Simulation summary

NdAlO3 (space group R-3c)
functional: r²SCAN
unsigned quadrupole coupling constant (QCC) of O: 1.28 MHz
highest O NQR frequency: 0.366 MHz

tetragonal TaNb$_{2}$Fe$_{5}$B$_{2}$ (space group P4/mbm)
functional: r²SCAN
unsigned quadrupole coupling constant (QCC) of Nb: 13.9 MHz
highest Nb NQR frequency: 2.31 MHz
zz component of the B electric-field-gradient tensor in its principal axis system: -0.28 ×10²¹ V/m²
(V$_{xx}$ − V$_{yy}$)/V$_{zz}$ at the B site: 0.24
unsigned quadrupole coupling constant (QCC) of B: 0.276 MHz
highest B NQR frequency: 0.139 MHz

tetragonal ZrTi$_{2}$GaC (space group P4/mmm)
functional: r²SCAN
unsigned quadrupole coupling constant (QCC) of Ti: 80.4 MHz
highest Ti NQR frequency: 17.2 MHz
zz component of the Ga electric-field-gradient tensor in its principal axis system: 2.91 ×10²¹ V/m²
(V$_{xx}$ − V$_{yy}$)/V$_{zz}$ at the Ga site: 0.00
unsigned quadrupole coupling constant (QCC) of Ga: 12.0 MHz
highest Ga NQR frequency: 6.01 MHz

monoclinic SrTiSiO$_{5}$ (space group C2/c)
functional: r²SCAN
unsigned quadrupole coupling constant (QCC) of Ti: 61.2 MHz
highest Ti NQR frequency: 13.0 MHz
zz component of the Si electric-field-gradient tensor in its principal axis system: -0.63 ×10²¹ V/m²
(V$_{xx}$ − V$_{yy}$)/V$_{zz}$ at the Si site: 0.59

Zr2Pd2Ga3 (space group C2/m)
functional: r²SCAN
unsigned quadrupole coupling constant (QCC) of Pd: 89.2 MHz
highest Pd NQR frequency: 26.1 MHz

tetragonal CaBeF$_{4}$ (calcium tetrafluoroberyllate) (space group I4$_{1}$/amd)
functional: r²SCAN
unsigned quadrupole coupling constant (QCC) of Be: 0.066 MHz
highest Be NQR frequency: 0.033 MHz
zz component of the F electric-field-gradient tensor in its principal axis system: 6.23 ×10²¹ V/m²
(V$_{xx}$ − V$_{yy}$)/V$_{zz}$ at the F site: 0.38

Sr2Au4InAl3 (space group P-4m2)
functional: r²SCAN
unsigned quadrupole coupling constant (QCC) of In: 61.8 MHz
highest In NQR frequency: 10.3 MHz

Ca2ScSbO6 (space group C2/m)
functional: r²SCAN
unsigned quadrupole coupling constant (QCC) of Sc: 5.16 MHz
highest Sc NQR frequency: 1.08 MHz
zz component of the Sb electric-field-gradient tensor in its principal axis system: -1.03 ×10²¹ V/m²
(V$_{xx}$ − V$_{yy}$)/V$_{zz}$ at the Sb site: 0.55
unsigned quadrupole coupling constant (QCC) of Sb: 13.5 MHz
highest Sb NQR frequency: 3.85 MHz

tetragonal LaMnAlGe$_{2}$ (space group I$\bar{4}$m2)
functional: r²SCAN
unsigned quadrupole coupling constant (QCC) of Mn: 16.9 MHz
highest Mn NQR frequency: 5.06 MHz
zz component of the Al electric-field-gradient tensor in its principal axis system: 0.55 ×10²¹ V/m²
(V$_{xx}$ − V$_{yy}$)/V$_{zz}$ at the Al site: 0.00
unsigned quadrupole coupling constant (QCC) of Al: 1.94 MHz
highest Al NQR frequency: 0.582 MHz

ScIn2Br5 (space group C2/c)
functional: r2SCAN+rVV10
unsigned quadrupole coupling constant (QCC) of In: 71.1 MHz
highest In NQR frequency: 11.0 MHz

CuTiF6 (space group I4/mmm)
functional: r2SCAN+U
unsigned quadrupole coupling constant (QCC) of Ti: 20.5 MHz
highest Ti NQR frequency: 4.40 MHz

orthorhombic LaMgFe$_{2}$Al$_{7}$ (space group Pbam)
functional: r²SCAN
unsigned quadrupole coupling constant (QCC) of Mg: 13.8 MHz
highest Mg NQR frequency: 4.10 MHz

CsTlHfBr6 (space group P-31c)
functional: r2SCAN+rVV10
unsigned quadrupole coupling constant (QCC) of Br: 108 MHz
highest Br NQR frequency: 54.8 MHz

tetragonal Ba$_{2}$CuAu$_{3}$Sb$_{4}$ (space group P$\bar{4}$m2)
functional: r2SCAN+rVV10
unsigned quadrupole coupling constant (QCC) of Cu: 3.71 MHz
highest Cu NQR frequency: 1.85 MHz

RbK2CdBr5 (space group No. 140)
functional: r2SCAN+rVV10
unsigned quadrupole coupling constant (QCC) of K: 2.36 MHz
highest K NQR frequency: 1.19 MHz
zz component of the Cd electric-field-gradient tensor in its principal axis system: -3.78 ×10²¹ V/m²
(V$_{xx}$ − V$_{yy}$)/V$_{zz}$ at the Cd site: 0.00

Cr2GaC (space group R-3m)
functional: r²SCAN
unsigned quadrupole coupling constant (QCC) of Ga: 62.5 MHz
highest Ga NQR frequency: 31.3 MHz
zz component of the C electric-field-gradient tensor in its principal axis system: 0.07 ×10²¹ V/m²
(V$_{xx}$ − V$_{yy}$)/V$_{zz}$ at the C site: 0.00

rhombohedral HfZrInC (space group R3m)
functional: r²SCAN
unsigned quadrupole coupling constant (QCC) of Zr: 16.4 MHz
highest Zr NQR frequency: 4.91 MHz
zz component of the In electric-field-gradient tensor in its principal axis system: -26.1 ×10²¹ V/m²
(V$_{xx}$ − V$_{yy}$)/V$_{zz}$ at the In site: 0.00
unsigned quadrupole coupling constant (QCC) of In: 487 MHz
highest In NQR frequency: 81.1 MHz

monoclinic ordered NaAlSe$_{1.5}$S$_{0.5}$ (space group C2)
functional: r2SCAN+rVV10
unsigned quadrupole coupling constant (QCC) of Al: 4.58 MHz
highest Al NQR frequency: 1.34 MHz
zz component of the S electric-field-gradient tensor in its principal axis system: 6.34 ×10²¹ V/m²
(V$_{xx}$ − V$_{yy}$)/V$_{zz}$ at the S site: 0.84
unsigned quadrupole coupling constant (QCC) of S: 10.6 MHz
highest S NQR frequency: 5.92 MHz

CeNiRu2B2 (space group Cmmm)
functional: r²SCAN
unsigned quadrupole coupling constant (QCC) of Ru: 77.8 MHz
highest Ru NQR frequency: 21.2 MHz
zz component of the B electric-field-gradient tensor in its principal axis system: 0.31 ×10²¹ V/m²
(V$_{xx}$ − V$_{yy}$)/V$_{zz}$ at the B site: 0.25
unsigned quadrupole coupling constant (QCC) of B: 0.302 MHz
highest B NQR frequency: 0.152 MHz

rhombohedral NiAsO$_{2}$ (space group R$\bar{3}$m)
functional: r2SCAN+U
unsigned quadrupole coupling constant (QCC) of As: 2.85 MHz
highest As NQR frequency: 1.43 MHz
zz component of the O electric-field-gradient tensor in its principal axis system: 7.21 ×10²¹ V/m²
(V$_{xx}$ − V$_{yy}$)/V$_{zz}$ at the O site: 0.00
unsigned quadrupole coupling constant (QCC) of O: 4.46 MHz
highest O NQR frequency: 1.34 MHz

orthorhombic Hf$_{3}$AlO (space group Cmcm)
functional: r²SCAN
unsigned quadrupole coupling constant (QCC) of O: 1.07 MHz
highest O NQR frequency: 0.287 MHz

tetragonal CdSnBi$_{2}$ (space group I$\bar{4}$2d)
functional: r2SCAN+rVV10
unsigned quadrupole coupling constant (QCC) of Bi: 521 MHz
highest Bi NQR frequency: 84.0 MHz

MnCu4Sn (space group F-43m)
functional: r²SCAN
unsigned quadrupole coupling constant (QCC) of Cu: 35.1 MHz
highest Cu NQR frequency: 17.5 MHz
zz component of the Sn electric-field-gradient tensor in its principal axis system: 0.21 ×10²¹ V/m²
(V$_{xx}$ − V$_{yy}$)/V$_{zz}$ at the Sn site: 0.00

BaLa2Ni4Ga2 (space group C2/m)
functional: r²SCAN
unsigned quadrupole coupling constant (QCC) of La: 47.5 MHz
highest La NQR frequency: 9.68 MHz
zz component of the Ga electric-field-gradient tensor in its principal axis system: 9.06 ×10²¹ V/m²
(V$_{xx}$ − V$_{yy}$)/V$_{zz}$ at the Ga site: 0.30
unsigned quadrupole coupling constant (QCC) of Ga: 37.5 MHz
highest Ga NQR frequency: 19.0 MHz

orthorhombic LaZnInSe$_{3}$ (space group Pnma)
functional: r2SCAN+rVV10
unsigned quadrupole coupling constant (QCC) of Zn: 8.36 MHz
highest Zn NQR frequency: 2.23 MHz
zz component of the In electric-field-gradient tensor in its principal axis system: -0.44 ×10²¹ V/m²
(V$_{xx}$ − V$_{yy}$)/V$_{zz}$ at the In site: 0.26
unsigned quadrupole coupling constant (QCC) of In: 8.15 MHz
highest In NQR frequency: 1.35 MHz

tetragonal NbMnGa$_{2}$ (space group P4/mmm)
functional: r²SCAN
unsigned quadrupole coupling constant (QCC) of Mn: 42.5 MHz
highest Mn NQR frequency: 12.8 MHz
zz component of the Ga electric-field-gradient tensor in its principal axis system: -7.67 ×10²¹ V/m²
(V$_{xx}$ − V$_{yy}$)/V$_{zz}$ at the Ga site: 0.81
unsigned quadrupole coupling constant (QCC) of Ga: 31.7 MHz
highest Ga NQR frequency: 17.5 MHz

scheelite zirconium orthogermanate
functional: r²SCAN
unsigned quadrupole coupling constant (QCC) of Ge: 38.0 MHz
highest Ge NQR frequency: 6.33 MHz
zz component of the O electric-field-gradient tensor in its principal axis system: 9.14 ×10²¹ V/m²
(V$_{xx}$ − V$_{yy}$)/V$_{zz}$ at the O site: 0.53
unsigned quadrupole coupling constant (QCC) of O: 5.66 MHz
highest O NQR frequency: 1.62 MHz

hexagonal InGaO$_{3}$ (space group P6$_{3}$/mmc)
functional: r²SCAN
unsigned quadrupole coupling constant (QCC) of Ga: 18.0 MHz
highest Ga NQR frequency: 9.00 MHz

Ba2PdPt3Bi4 (space group P-4m2)
functional: r2SCAN+rVV10
unsigned quadrupole coupling constant (QCC) of Pd: 13.7 MHz
highest Pd NQR frequency: 4.11 MHz

tetragonal GdYZn$_{2}$As$_{2}$O$_{2}$ (space group P4mm)
functional: r²SCAN
unsigned quadrupole coupling constant (QCC) of O: 0.309 MHz
highest O NQR frequency: 0.089 MHz

Eu2Co2GeC (space group Immm)
functional: r²SCAN
unsigned quadrupole coupling constant (QCC) of Co: 38.6 MHz
highest Co NQR frequency: 7.83 MHz
zz component of the Ge electric-field-gradient tensor in its principal axis system: -12.9 ×10²¹ V/m²
(V$_{xx}$ − V$_{yy}$)/V$_{zz}$ at the Ge site: 0.68
unsigned quadrupole coupling constant (QCC) of Ge: 60.9 MHz
highest Ge NQR frequency: 9.76 MHz

BaIrO2 (space group Cmcm)
functional: r²SCAN
unsigned quadrupole coupling constant (QCC) of O: 5.32 MHz
highest O NQR frequency: 1.58 MHz